Compound, Symmetry, Method, Remark, Enthalpy of formation [eV/atom]
TiPtS4 (titanium platinum sulfide), "P2/m, No. 10", PBE, doubtful: it includes the strain energy of another functional's geometry, -0.8
Pd-Au-Ag-In compound PdAuAgIn, "R-3m, No. 166", MACE-MPA-0 (machine-learned potential), -, -0.2
Hf3P2S3, P-62m, PBE, -, -1.1
Ta-Al compound TaAl5, "P6322, No. 182", PBEsol, -, -0.2
KNa2AuO2 (potassium sodium gold oxide), "I4mm, No. 107", PBE+D3(BJ), -, -1.1
GeSiTi2, "C2/m, No. 12", PET-OMAD-S (machine-learned potential), -, -0.6
Al2AsB2N3, "P3m1, No. 156", LDA, doubtful: it includes the strain energy of another functional's geometry, -0.9
Nb-Rh-Co-Ag compound NbRhCoAg, "Pmmm, No. 47", PBEsol, -, 0.0
La-Li-Ga compound LaLiGa3, "I-4m2, No. 119", PET-MAD-S 1.6 (machine-learned potential), -, -0.6
CrVSe4 (chromium vanadium selenide), "Imma, No. 74", r²SCAN, doubtful: it includes the strain energy of another functional's geometry, -0.7
Ti2VTa2C5, R-3m, PET-OMAD-S (machine-learned potential), -, -0.8
Pt2SSe2Te, "P3m1, No. 156", LDA, -, 0.0
Na2InCl3 (sodium indium chloride), "P-3m1, No. 164", PET-OMAD-S (machine-learned potential), -, -1.5
LuScN2, P4/mmm, PBE, -, -1.9
In4Ga2P3Sb3, Cm, LDA, -, -0.1
SnGe (tin germanide), "P3m1, No. 156", PBEsol, -, 0.1